DFT results

formula, space group, system, method, remark, result
MoC, P-6m2, "dissolved W, rich limits set by the pure elements or spontaneous vacancies, ignoring other compounds", PBEsol on r2SCAN geometries, not checked against measurements, "equilibrium activation energy of diffusion as an interstitial, from its most stable site (Mo-rich) 12.84 eV; equilibrium activation energy of diffusion as an interstitial, from its most stable site (C-rich) 13.29 eV"
the reaction N2O* → NO* + N* on Mo(110) precovered with 10.7 O per nm², -, 1.12 nm² cell, r2SCAN+rVV10//rev-vdW-DF2, "the same calculation in rev-vdW-DF2 missed its lab check on clean surfaces' barriers; the layer rearranges into a higher form than its reference, and a lower one may exist; an adsorbed state may be short-lived; it may split as it lands; the layer has a lower arrangement that the search missed; the barrier may be far too high, as the path may not begin at the reactant's lowest pose; the barrier may be far too high, as the top wasn't joined to the reactant; no saddle, as the path falls straight to the products", energy of the proposed path's top above the adsorbed reactant 0.82 eV
monoclinic zirconium oxide, -, "defect pair of substitutional C on the O site and substitutional Sc on the Zr site, charge 0, spin 1/2, on the O site with 3 Zr at a mean 2.09 Å, about C1 symmetry, nucleus: Zr with 6 O at 2.04 to 2.34 Å and 1 C at 2.41 Å, 2.41 Å from the atom with the most spin", DD-PBE0 on HSE06 geometries, this charge is never the stable one, quadrupole coupling eQVzz/h of ⁹¹Zr -29.2 MHz; net spin on the atom (in its Voronoi cell) 0.038 electrons
Al3Li, Pm-3m, "defect pair of C at an interstitial site and a missing Al atom, in a hole beside the vacant site", r2SCAN + defect scattering theory, not checked against measurements, residual resistivity in the dilute limit 11.8 μΩ cm per at.%
decomposition of surface-bound SiH2I2 to surface-bound SiHI2 and H on Si-terminated PtSi(011) (b < a < c) bearing an Cl precoverage of 6.3 per nm², -, 1.58 nm² surface supercell, optB88-vdW//rev-vdW-DF2, not checked against measurements; the surface itself rearranges, reaction energy (each species adsorbed separately) 0.37 eV
an extra Br atom in amorphous Ru50Ta50, -, "mean over cells, without zero-point energy", r²SCAN, "not checked against measurements; a site's energy may be too low, if the glass itself settled; a most stable site has a host atom moved to another place, and a lower one may have been missed; the chain of hops may not join up in DFT; for H in metallic glasses such barriers are mostly above the measured ones; a learned potential made the glass", activation energy of diffusion 2.66 eV
wurtzite aluminium nitride, -, "substitutional Ca on the Al site, charge +1, spin 1, about Cs symmetry, nucleus: N with 4 Al at 1.86 to 1.91 Å, 2.8 Å from the atom with the most spin, mean of 2 alike", PBEsol on HSE06 geometries, -, isotropic ¹⁴N hyperfine coupling a 0.97 MHz; axial ¹⁴N hyperfine coupling b (A∥ = a + 2b) 1.89 MHz; quadrupole coupling eQVzz/h of ¹⁴N -0.11 MHz; net spin on the atom (in its Voronoi cell) 0.073 electrons
substitutional P on the Mo site in freestanding 2H-MoS2 monolayer, -, -, HSE06, "a lower bound, as the guest's own compounds aren't counted; not checked against measurements", "formation energy when neutral (Mo-rich, with P from black P) 5.62 eV; formation energy when neutral (S-rich, with P from black P) 2.70 eV"
CCH2NH2 adsorbed on the Co/Si-terminated CoSi2(110) surface, -, -, r2SCAN+rVV10//rev-vdW-DF2, the same calculation in rev-vdW-DF2 missed its lab check, "formation energy (against CH4(g), NH3(g) and H2(g)) 2.09 eV"
a shorted capacitor of wurtzite Al0.67Sc0.33N (0001) between Ti-ended TiN(111) electrodes, -, "8 cation planes thick, ordered alloy with zigzag chains of the rarer cation, rock-salt TiN strained to fit the film, single domain, with Mg in place of all the outermost cations at its top interface, polarized away from the top interface", r2SCAN+rVV10, not checked against measurements; the electrode is strained by up to 5.6%, shift of the top interface's electron barrier from the stoichiometric interface's 0.88 eV
the gas-phase ligand exchange CoCl2 + Al(C2H5)3 → Co(C2H5)Cl + Al(C2H5)2Cl, -, -, collision-limit rate theory on r2SCAN-D4//ωB97X-D3(BJ), "not checked against measurements; no saddle was found, and the real rate may be far lower; one step's saddle wasn't found in DFT; the pair may be trapped as a complex", "log10 of an upper bound on the rate constant in cm³ molecule⁻¹ s⁻¹ (100 °C, high-pressure limit) -9.5; log10 of an upper bound on the rate constant in cm³ molecule⁻¹ s⁻¹ (200 °C, high-pressure limit) -9.5; log10 of an upper bound on the rate constant in cm³ molecule⁻¹ s⁻¹ (300 °C, high-pressure limit) -9.5; log10 of an upper bound on the rate constant in cm³ molecule⁻¹ s⁻¹ (400 °C, high-pressure limit) -9.4"
dipalladium silicide, P-62m, "unsupported (11-20) film with a thickness of 0.32 nm, made, 5 atomic planes, asymmetric terminations, upper surface ending in Pd and cut 0.44 Å above the next Pd plane, 300 K, current parallel to [1-100]", r²SCAN, not checked against measurements, ballistic conductance per width (Fermi level shifted by -0.1 eV) 1.22 G₀/nm; ballistic conductance per width (Fermi level shifted by +0.1 eV) 1.97 G₀/nm; ballistic conductance per width (Fermi level shifted by +0.2 eV) 2.35 G₀/nm
α-quartz silicon dioxide, -, "defect pair of substitutional B on the Si site and substitutional S on the O site, most stable configuration of each charge state", HSE06, not checked against measurements, "lowest principal value of the elastic dipole (positive if it expands the crystal) (charge -1, Fermi level at the valence band top) -3.8 eV; middle principal value of the elastic dipole (positive if it expands the crystal) (charge -1, Fermi level at the valence band top) -1.5 eV; highest principal value of the elastic dipole (positive if it expands the crystal) (charge -1, Fermi level at the valence band top) 8.1 eV"
(111) facet of SrF2, -, "reaction Sr(CO)* + 2 F* → Sr vacancy + SrF2(CO)(g) at a top Sr atom (originally bonded to 7 F), surface unit cell of 1.29 nm²", r2SCAN+rVV10, not checked against measurements, desorption energy of the etch product 6.67 eV
a-In2O3, -, "O atom (of a hydroxyl; neighbours In at 2.17 Å (which has 6 O), In at 2.21 Å (5 O), In at 2.38 Å (6 O); H at 0.971 Å; 0.97 Å from the defect) at interstitial H (charge +1; as a hydroxyl; nearest metals In at 2.7 Å, In at 2.7 Å, In at 2.7 Å, In at 3.2 Å and In at 3.8 Å), broadening = 1 eV, energy calibrated to expt. ZnO peak", LAK with a full core hole on r2SCAN geometries, not checked against measurements; a learned potential made the glass; the structure isn't a minimum in HSE06, peak cross-section of the O K-edge absorption (1st of 3 peaks) 1.53 Mb; peak cross-section of the O K-edge absorption (2nd of 3 peaks) 0.84 Mb; peak cross-section of the O K-edge absorption (3rd of 3 peaks) 0.54 Mb
zinc-blende AlP, F-43m, "Sb on Al's site, charge +2", PBEsol (partly with r2SCAN force constants) + T-matrix, not checked against measurements; the defect's scattering is probably a little low; a charged defect's resonance can depend on the cell's size, "lowest resonant phonon-scattering frequency (sharp or broad, from the scattering phase shifts) 2.6 THz"